According to transition-state theory on HSE06-D3(BJ)//r²SCAN+rVV10, the reaction O-H* + NiCp2 → O-Ni(C5H5)* + CpH (first ligand exchange) on α-cristobalite SiO$_{2}$(101) with single silanols (one OH per surface Si) at 4.9 per nm² (surface supercell of 1.63 nm²) (remark: r2SCAN+rVV10 missed its lab check on barriers; the products lie above the transition state) has a log10(k/s⁻¹) from the adsorbed state at 100 °C of 0.6, a log10(k/s⁻¹) from the adsorbed state at 200 °C of 3.0, a log10(k/s⁻¹) from the adsorbed state at 300 °C of 4.6 and a log10(k/s⁻¹) from the adsorbed state at 400 °C of 5.7. According to transition-state theory on HSE06-D3(BJ)//r²SCAN+rVV10, the reaction Si(SiH3)4(g) → Si(SiH3)3* + SiH3* (dissociative adsorption) at two neighbouring rebonded atoms at a step's foot (bare Si and bare Si) on otherwise hydrogen-terminated Si(001) 2x1 surface with rebonded SB-type steps (surface supercell of 4.73 nm²) (remark: r2SCAN+rVV10 missed its lab check on barriers; a barrierless path may exist) has a log10(k/s⁻¹) from the adsorbed state at 400 °C of 9.4, a log10(k/s⁻¹) from the adsorbed state at 600 °C of 10.1, a log10(k/s⁻¹) from the adsorbed state at 800 °C of 10.6 and a log10(k/s⁻¹) from the adsorbed state at 1000 °C of 10.9. According to transition-state theory on HSE06-D3(BJ)//r²SCAN+rVV10, the reaction AsH3(g) → AsH2* + H* (dissociative adsorption; AsH2 goes to the Ge atom and H to the Si atom) at the two atoms of one dimer (bare Si and bare Ge) on clean Si$_{0.5}$Ge$_{0.5}$(001)-(2×1) strained to Si (−2.0%) (surface supercell of 2.36 nm²) (remark: r2SCAN+rVV10 missed its lab check on barriers; a higher saddle may lie on the way; one random arrangement of the alloy; the adsorbed state is at another site) has a log10(k/s⁻¹) from the adsorbed state at 400 °C of 4.3, a log10(k/s⁻¹) from the adsorbed state at 600 °C of 6.3, a log10(k/s⁻¹) from the adsorbed state at 800 °C of 7.6 and a log10(k/s⁻¹) from the adsorbed state at 1000 °C of 8.6. At the transition-state theory on HSE06-D3(BJ)//r²SCAN+rVV10 level, the etch step (*N)2(*NH)SiH + HF(g) + H2O(g) → (*N)2SiHF···*NH2 + H2O(g) (HF adding across the Si-N back bond (to *NH), with H2O as the proton's relay) on β-Si$_{3}$N$_{4}$(0001) with NH$_{2}$ and NH coverages of 6.0 and 6.0 nm⁻² (in-plane cell area of 1.50 nm²) (remark: r2SCAN+rVV10 missed its lab check on barriers; the products lie above the transition state) shows a log10(k/s⁻¹) for barrier crossing from the adsorbed state at 25 °C of -1.2, a log10(k/s⁻¹) for barrier crossing from the adsorbed state at 250 °C of 4.4 and a log10(k/s⁻¹) for barrier crossing from the adsorbed state at 600 °C of 7.4.